Computed values

Zr4SiGe3Te2Se2 in No. 42; SG4 (remark: doubtful: it relaxed to a cell whose proportions differ from the given one's by over 8%); E_mix (ref. Zr2Si2TeSe and Zr2Ge2TeSe, both P4mm) 2.937 meV/atom